r2SCAN meta-GGA predicts that Cu3CaB2 in P6/mmm, no. 191 has a calculated band gap Eg of 0.00 eV.

DFT (PBEsol) gives Ta2Si in I4/mcm, no. 140 (biaxial ε∥ = -1.5%, (001) plane) a calculated band gap Eg of 0.00 eV. As measured, unstrained Ta2Si (I4/mcm) has a band gap of 0 eV (metallic, no gap).

r2SCAN meta-GGA gives RuOsMg2O8 in P2, no. 3 a density of 6.004 g cm⁻³, a mean NN distance of 1.891 angstrom, a unit-cell edge length a of 4.578 angstrom, a b-axis length of 5.616 angstrom, a c of 5.037 angstrom and a conventional-cell β of 92.14 °.

DFT (PBEsol) gives SnAlNaTeSe3 in P1, no. 1 a static dielectric constant ε0 of 9.6.

HSE06 hybrid DFT predicts that Li6YLuAs4 in C2/m has a volume of 17.1 Å^3/atom.

DFT (PBEsol) predicts that Ga2La2O2Se3S in Pmc21, no. 26 has a volume of 19.3 Å^3/atom.

HSE06 hybrid DFT gives Cu3Au-type SnPd3 (ε_biax = +3.6% in the (001) plane, all other strains zero) a calculated band gap Eg of 0.00 eV.

DFT-LDA predicts that RhW in P4/nmm, no. 129 (remark: without LO-TO splitting) has a maximum zone-center phonon frequency (no LO-TO splitting) of 240 1/cm.

PBEsol+DMFT predicts that W2TaNbSi2 in Fmm2, no. 42 (same cell size and shape as HfTaW2Si2) has a largest screened d-shell local moment in the paramagnetic phase of 0.091 μB, a maximum instantaneous local moment of a d shell of 1.722 μB and a quasiparticle mass renormalization of 1.026.

HSE06 hybrid DFT gives Fe2MgO3 in C2/m, no. 12 (at a pressure of 4.5 GPa) (remark: not the ground state; doubtful) a total magnetic moment per atom of 0.00 μB per atom.

SOGGA predicts that Nb2Ti2N3 in C2/m, no. 12 has a DOS within ~0.2 eV of EF of 0.458 states/eV per atom.

r2SCAN meta-GGA gives Zr2Ti2PbP in I4mm a density of 7.523 g cm⁻³, a mean NN distance of 2.720 angstrom, a unit-cell edge length a of 3.851 angstrom, a c of 15.37 angstrom and a mean P-site bond distance (CN = 9) of 2.722 angstrom.